Formula	Symmetry	Functional	Reflectance at 450 nm [%]	Reflectance at 550 nm [%]	Reflectance at 633 nm [%]	Reflectance at 650 nm [%]
Zr₃Be₂B₄	C2/m	r²SCAN	39	39	38	39